DFT results

When TiMoSi2 (C2/m, no. 12) (on the lattice of TiNbSi2) is calculated with hybrid DFT (HSE06), the calculated Eg is 0.00 eV.
When TaAl3 (Pm-3m) is calculated with GW (G0W0@PBE), the calculated Eg is 0.00 eV. As measured, TaAl3 (I4/mmm) has a band gap of 0 eV (metallic, no gap).
We ran DD-PBE0 on brownmillerite Sr2In2O5 (Ima2) and found that its calculated Eg is 3.10 eV.
When Si7Ge9 (P3m1) (+1.6% uniaxial strain along [0001]) is calculated with DFT-LDA (remark: doubtful: the gap is so narrow that the bands may be crossed or inverted), the calculated Eg is 0.12 eV.
When Pt3Cd (R-3m, no. 166) is calculated with HSEsol+SOC, the calculated Eg is 0.00 eV.
We ran HISS on Ga4AlAs3Sb2 (R3m) and found that its calculated Eg is 0.79 eV.
When La6CoO12 (R-3, no. 148) is calculated with DFT (PBEsol) (remark: doubtful: the gap is so narrow that the bands may be crossed or inverted), the calculated Eg is 0.08 eV.
We ran DFT (r2SCAN) on ordered HgSe0.75S0.25 (Amm2, no. 38) and found that its calculated Eg is 0.00 eV.